With vdW-DF-cx, we obtain for tetragonal As2 Pb1 Si1 (space group I-42d) (remark: without LO-TO splitting) a highest Γ-point phonon frequency of 402 1/cm.
Calculations on monoclinic Sc1 Zr5 (space group Cm) (P = 2 GPa) with hybrid DFT (HSE06) yield a V/N of 23.1 Å3/atom.
With rVV10, we obtain for C6N6Te3 (space group P21/m) a V/N of 16.5 Å3/atom.
Calculations on orthorhombic Ba2 Bi2 O5 (space group Ima2) ((001) biaxial strain, ε = -4.5%) with hybrid DFT (HSE06) yield a strain along the (001) plane normal of 3.650 %.
Calculations on rhombohedral Br2 Cs1 F4 Rb1 (space group R-3m) with DFT (LDA) (remark: doubtful: it relaxed to a cell whose proportions differ from the given one's by over 8%) yield a V/N of 19.1 Å3/atom.
Calculations on monoclinic Te1 Ti2 (space group C2/m) with SCAN+rVV10 yield a density of electronic states g(E) within roughly 0.4 eV on either side of the Fermi level of 0.888 states/eV per atom.
Calculations on monoclinic Cd1 Mg1 Te6 Zn4 (space group Cm) with MACE-MPA-0 (machine-learned potential) yield a V/N of 31.8 Å3/atom.
With HSE12s, we obtain for cubic Al4 Sc1 Y3 (space group Im-3m) a density of electronic states g(E) within roughly 0.2 eV on either side of the Fermi level of 0.262 states/eV per atom.